Computed values

formula & case & method & remark & result \\
\hline
($\bar{1}$11) face of bare monoclinic ZrO$_2$ & ordered monolayer of the carboxylic acid C8H8O2 (R-COOH → RCOO* + H*, R = benzyl, H* on a surface anion), 4.51 molecules/nm², 2 per cell & rev-vdW-DF2 & this kind of calculation missed its lab check; such changes were mostly too negative & Φ$_{coated}$ − Φ$_{uncoated}$ (step in E$_{vac}$ at zero band bending) -0.77 eV \\
otherwise clean Ge(001)-2×1 & reaction F* + H* → HF(g) (recombinative desorption) at the two atoms of one dimer (Ge-F and Ge-H), 2.56 nm² cell & r2SCAN+rVV10 & not checked against measurements & E$_{rxn}$ to fully separated products 1.63 eV; E$_{rxn}$, adsorbed final state, no desorption 1.34 eV; desorption energy E$_{des}$ (gaseous product) 0.29 eV \\
gas-phase ion-pair formation e⁻ + SiMe3(OiPr) → SiMe2(OiPr)⁺ + CH3⁻ + e⁻ & - & CCSD(T)//ωB97X-D3(BJ) & not checked against measurements & thermodynamic energy threshold E$_{thr}$ at 0 K 9.78 eV \\
a free-standing (001) film of 4 cation layers cut from polar orthorhombic (Pca21) Hf0.5Zr0.5O2 & polar axis c, Hf and Zr in alternate planes, with 2 H2O taken up on each face per 26 Å² cell & PBEsol on r2SCAN+rVV10 geometries & the same calculation in r2SCAN+rVV10 missed its lab check; includes the effect of the field from its faces' net charge; it may have no barrier to the lower form; rough, as the bare film leaves this phase; only metastable & binding energy per adsorbed H$_2$O relative to the pristine film (negative for favorable binding) -1.238 eV \\